ordered CdS<sub>0.5</sub>Se<sub>0.5</sub> (space group No. 156), (0001) in-plane biaxial strain of -4.5%, no out-of-plane cell relaxation / Stillinger-Weber (force field) / lowest zone-center optical phonon frequency (negative if imaginary) 87.12 cm⁻¹
Cu<sub>2</sub>Mg (space group No. 227) / r2SCAN / lowest zone-center optical phonon frequency (negative if imaginary) 111.6 cm⁻¹